DFT results

Within r2SCAN, the (11-20) surface of Nb4SnC2P [P-6m2] (4.9 Å film) is found to have an average nearest-neighbor distance of 2.261 Å, a separation of the film's two opposite outermost atomic planes of 3.892 Å and a separation of the closest pair of atoms of 2.072 Å. Within r2SCAN, Ba2Mg6Ge3 [P31m] is found to have a cell parameter a of 8.501 Å and a c lattice constant of 4.627 Å.